Computed values

Task: estimate the HSE result for Ga₂HgSi₆Se₂ (R-3m, rhombohedral).
Answer: electron Fermi-surface complexity factor calculated with the HSE06 hybrid functional 8.9, HSE06 electron effective mass along the lightest direction 0.38 m_e, HSE06 conduction-band effective mass in the heavy-mass direction 0.61 m_e, assured HSE06 conduction-band complexity factor 8.9, assured DOS mass md* for electrons from HSE06 1.84 m_e and limited conduction-band DOS effective mass from HSE06 1.84 m_e

Task: estimate the HSE result for SrAs₂O₆ (P-31m, trigonal).
Answer: electron Fermi-surface complexity factor calculated with the HSE06 hybrid functional 1, HSE06 electron effective mass along the lightest direction 0.42 m_e, HSE06 conduction-band effective mass in the heavy-mass direction 0.61 m_e, HSE06 minimum direct CB1–CB2 splitting near the CBM 1.85 eV, assured HSE06 conduction-band complexity factor 1 and assured DOS mass md* for electrons from HSE06 0.46 m_e

Task: estimate the HSE result for AlSi₄As (P3m1, trigonal).
Answer: electron Fermi-surface complexity factor calculated with the HSE06 hybrid functional 9.4, HSE06 electron effective mass along the lightest direction 0.32 m_e, HSE06 conduction-band effective mass in the heavy-mass direction 0.35 m_e, HSE06 minimum direct CB1–CB2 splitting near the CBM 0.23 eV, assured HSE06 conduction-band complexity factor 9.4 and assured DOS mass md* for electrons from HSE06 1.46 m_e

Q: What does HSE give for HgMg₂Te₃ (I-4m2, tetragonal)?
A: The electron Fermi-surface complexity factor calculated with the HSE06 hybrid functional is 0.9, the HSE06 electron effective mass along the lightest direction is 0.15 m_e, the HSE06 conduction-band effective mass in the heavy-mass direction is 0.16 m_e, the HSE06 minimum direct CB1–CB2 splitting near the CBM is 1.6 eV, the assured HSE06 conduction-band complexity factor is 0.9 and the assured DOS mass md* for electrons from HSE06 is 0.15 m_e.

Q: What does HSE give for In₅As₃Se₃ (Pmm2, orthorhombic)?
A: The electron Fermi-surface complexity factor calculated with the HSE06 hybrid functional is 0.9, the HSE06 electron effective mass along the lightest direction is 0.09 m_e, the HSE06 conduction-band effective mass in the heavy-mass direction is 0.11 m_e, the HSE06 minimum direct CB1–CB2 splitting near the CBM is 1.49 eV, the assured HSE06 conduction-band complexity factor is 0.9 and the assured DOS mass md* for electrons from HSE06 is 0.09 m_e.